Calculated properties

Q: What does rev-vdW-DF2 on r2SCAN+rVV10 geometries give for one platinum atom on an unsupported 1H-WSe2 monolayer with two neighbouring columns of selenium removed (remark: not checked against measurements; leaving the opening costs more)?
A: The out-of-plane migration barrier through the layer from the landing site is 0.81 eV.

Q: What does ωB97M-V//r2SCAN+rVV10 give for the reaction OH* + MeSH → SMe* + H2O (MeSH = methanethiol) on amorphous SiO2 film surface with an areal OH density of 4.1/nm² (1.45 nm² cell) (remark: not checked against measurements; one patch of a glass that a learned potential made; the reference surface relaxed to a lower form; the slab has a lower form)?
A: The ΔE_rxn (separated reactants → adsorbed products) is 0.35 eV, the reaction energy including product desorption, relative to the separated reactants is 0.76 eV and the ΔE_des (gaseous product) is 0.41 eV.

Q: What does RPBE//rev-vdW-DF2 give for the reaction CH3NH* → CH3* + NH* on Al-terminated θ-CuAl2(001) (remark: not checked against measurements)?
A: The reaction energy E_rxn, non-interacting separate adsorbates is -0.95 eV.

Task: estimate the transition-state theory on rev-vdW-DF2//r2SCAN+rVV10 (no better than guessing on published processes) result for the initial uptake of HfI4 after the inhibitor butanal (100 Pa; a full layer wherever it stays) on clean W(110) vs. amorphous SiO2 with 4.1 OH/nm² (precursor at 10 Pa) (remark: this method missed its lab check on sticking probabilities; first steps on ideal surfaces, not a film's selectivity; one patch of a glass that a learned potential made; the limits are for a further step that takes 1 s or no time; the reference surface relaxed to a lower form; the slab has a lower form; this approach missed its lab check on selectivity; uptake on W(110) is rough).
Answer: lower estimate of log10 of the relative uptake rate, W(110) vs. SiO2, at T = 150 °C -26.6, lower estimate of log10 of the relative uptake rate, W(110) vs. SiO2, at T = 250 °C -23.8, lower estimate of log10 of the relative uptake rate, W(110) vs. SiO2, at T = 350 °C -22.7, upper limit of log10(R_W(110)/R_SiO2) for uptake at 150 °C -8.5, upper limit of log10(R_W(110)/R_SiO2) for uptake at 250 °C -7.9 and upper limit of log10(R_W(110)/R_SiO2) for uptake at 350 °C -7.4

Task: estimate the B3LYP-D4/C-PCM with no outer waters result for aqueous [PtCl2(OH)(H2O)]⁻ (square planar, singlet).
Answer: internuclear distance between the most positively charged H and the O bonded to it 0.974 angstrom, vibrational zero-point energy 106.6 kJ mol⁻¹ and coordination number of platinum 4

Q: What does DFT (r2SCAN) give for an O atom (bonded to 3 In and 1 Zn; 2.99 Å from the defect) at an O vacancy holding one H (charge -1; as H on metal; the missing O was bonded to 2 In, 1 Ga and 1 Zn; nearest metals Ga at 1.9 Å, Zn at 1.9 Å, In at 2.1 Å, In at 2.3 Å and In at 3.7 Å) in amorphous indium gallium zinc oxide with an atomic ratio of In:Ga:Zn = 3:1:2 (remark: not checked against measurements; a learned potential made the glass; metals trap two of the electrons, and in HSE06 such forms are almost never as stable as charge +1; without the cell's charged background, about 0.2 eV higher per unit of positive charge; with the core hole its sign may differ)?
A: The ΔEB(O 1s, initial state) with respect to the pristine-film O average is 0.10 eV and the O 1s binding energy shift in the initial-state approximation, relative to the same atom without the defect is 0.04 eV.

Q: What does r2SCAN+rVV10 give for the reaction HF(g) → F(surface) + 1/2 H2(g) on initially bare Al(111), after adsorbing 3.6 F per nm² (0.83 nm² cell) (remark: this method missed its lab check; a rebuilt layer, which a real surface needn't reach)?
A: The mean ΔE_rxn from zero up to this coverage is -1.58 eV.

Task: estimate the DFT-PBEsol result for tetragonal BaRh2P2 (I4/mmm, No. 139) (r2SCAN structure).
Answer: product of bulk resistivity and electron mean free path for current along a, with constant mean free path 12.3 ×10⁻¹⁶ Ω m², product of bulk resistivity and electron mean free path for current along c, with constant mean free path 16.7 ×10⁻¹⁶ Ω m² and resistivity times electron mean free path (same λ for all states, from the directional mean of the conductivity) 13.5 ×10⁻¹⁶ Ω m²